Calculated properties

transition-state theory on RPBE//r2SCAN+rVV10 gives the etch step (*O)2Si(CH3)2 + HF(g) + NH3(g) → (*O)2SiF(CH3) + CH4(g) + NH3(g) (HF replacing CH3, with NH3 as the proton's relay) on amorphous SiO<sub>2</sub> slab with 4.1 Si-bound CH<sub>3</sub> groups per nm² of surface (fourfold-coordinated Si, initially 1.64/1.65 Å from its O neighbors and 1.84/1.85 Å from its C neighbors, 1.84 Å bond dissociates, 1.45 nm² simulation cell) (remark: r2SCAN+rVV10 missed its lab check on barriers; a higher saddle may lie on the way; may include the release of crowding strain; one patch of a glass that a learned potential made; one site of one small amorphous model) a log₁₀[k(25 °C)/s⁻¹] for reaction from the adsorbed complex of -15.6, a log₁₀[k(250 °C)/s⁻¹] for reaction from the adsorbed complex of -4.0 and a log₁₀[k(600 °C)/s⁻¹] for reaction from the adsorbed complex of 2.1.